Calculated properties

cubic Sc2O3 [Ia-3], Zn migration by the vacancy mechanism, path: the lowest for long-range travel, on Sc's site, paired with a vacancy of Sc, charge -4 by r2SCAN (remark: the pair may not be bound; not checked against measurements) => migration energy ΔE$_m$ 2.33 eV
Ta5N6 [P63/mcm], W migration by the interstitial mechanism by PBEsol on r2SCAN geometries (remark: not checked against measurements; a lower path may be missing; may be a little too low, as the path may rely on the cell's periodic images) => activation energy for migration within the (001) plane 4.24 eV, E$_m$ (3D), upper bound 6.26 eV, dissolution energy of W at the rate-limiting saddle point (reference: bulk tungsten) 7.47 eV
diffusion of the pair of substitutional Cl and a vacancy on Cu sites along the (112)[1-10] symmetric tilt grain boundary in θ-CuAl2 by r2SCAN (remark: not checked against measurements; a path might leave an antisite behind; a lower path may exist) => ΔE$_m$ ([1$\bar{1}$0]) 2.54 eV, ΔE$_m$ ([11$\bar{1}$]) 2.54 eV
TaN [P$\bar{6}$2m, hexagonal], palladium interstitial migration by RPBE on r2SCAN geometries (remark: not checked against measurements) => migration barrier E$_m$ (∥ [001]) 2.98 eV, E$_m$ (3D), upper bound 3.07 eV, true interstitial energy above the ground-state configuration on a host lattice site 1.43 eV, E$_m$ for the direct interstitial mechanism, solute never residing on a host site 1.55 eV
VN [P$\bar{6}$m2, hexagonal], palladium interstitial migration by PBEsol on r2SCAN geometries (remark: not checked against measurements) => activation energy for migration in three dimensions 1.11 eV, dissolution energy of Pd at the rate-limiting saddle point (reference: bulk palladium) 14.31 eV, true interstitial energy above the ground-state configuration on a host lattice site 0.39 eV, E$_m$ for the direct interstitial mechanism, solute never residing on a host site 1.77 eV
AuAl2 [Fm-3m], Mo migration by the vacancy mechanism, on Al's site, paired with a vacancy of Al by optB86b-vdW on r2SCAN geometries (remark: not checked against measurements; a moment differs between the k-meshes; activation energies built on it missed their lab check) => activation energy for migration in three dimensions 2.35 eV
Ti$_5$Si$_3$ [P6$_3$/mcm, hexagonal], vacancy-mediated osmium diffusion, replacing titanium, with a titanium-site vacancy as its partner by optB86b-vdW on r2SCAN geometries (remark: not checked against measurements; activation energies built on it missed their lab check) => migration barrier E$_m$ (∥ [001]) 3.09 eV, E$_m$ (3D), upper bound 3.66 eV, E$_{saddle}$,max (solute hops) − E$_{min}$ (solute–vacancy pair) 3.09 eV
Ni$_2$Si [Pnma, orthorhombic], rhodium interstitial migration, short axis b, intermediate axis a, long axis c by optB86b-vdW on r2SCAN geometries (remark: not checked against measurements) => migration barrier E$_m$ (∥ [010]) 1.56 eV, activation energy for migration in three dimensions 1.63 eV, dissolution energy of Rh at the rate-limiting saddle point (reference: bulk rhodium) 4.07 eV